Calculated properties

compound  case  functional  remark  result
amorphous SiO2 with 4.1 OH per nm²  reaction [CH2O3S]H* + RuO4 → [CH2O3S]ORuO2(OH)* at a full inhibitor layer of methanesulfonic acid (bound by MeSO3H + OH* → CH3SO3* + H2O; 3.4 per nm²), less one molecule per cell,, 1.45 nm² cell  HSE06-D3(BJ)//r2SCAN+rVV10  not checked against measurements; one patch of a glass that a learned potential made; the slab has a lower form  reaction energy to the adsorbed products, relative to the separated reactants -1.54 eV
reaction dmap* → CH3N(CH3)CH2C(CH3)O* + H* on Al-terminated θ-CuAl2(001)  dmap: 1-dimethylamino-2-propoxide  RPBE//rev-vdW-DF2  not checked against measurements  ΔE of reaction with adsorbates at infinite separation 0.44 eV
*NHNH → *NHN + *H over Mo(321)  -  rev-vdW-DF2  not checked against measurements  ΔE of reaction with adsorbates at infinite separation -0.46 eV
decomposition of chemisorbed or physisorbed CH$_2$ to surface-bound CH and H on Ni/Si-terminated NiSi(111)  -  rev-vdW-DF2  not checked against measurements  ΔE of reaction with adsorbates at infinite separation 0.02 eV